Simulation summary

LiCa₂TcH₆ (lithium calcium technetium hydride) [Fm-3m], Mo_{Tc} defect, 1 in every 4 substituted | PBEsol | net spin magnetic moment per cell 1 Bohr magnetons | maximum site-projected spin moment 0.370 Bohr magnetons
In₃GaSb₄ (indium gallium antimonide) [P-4m2], Ge_{Ga} defect, 1 in every 4 substituted | HISS (remark: doubtful) | net spin magnetic moment per cell 0.500 Bohr magnetons | maximum site-projected spin moment 0.071 Bohr magnetons
Al₂SSe₂ [I4₁md], P_{S} defect, 1 in every 6 substituted | r²SCAN+rVV10 | net spin magnetic moment per cell 1 Bohr magnetons | maximum site-projected spin moment 0.460 Bohr magnetons
Mg₂HgZnTe₄ (magnesium mercury zinc telluride) [P-4m2], Ga_{Zn} defect, 1 in every 4 substituted | PBEsol (remark: doubtful) | net spin magnetic moment per cell 0.500 Bohr magnetons | maximum site-projected spin moment 0.118 Bohr magnetons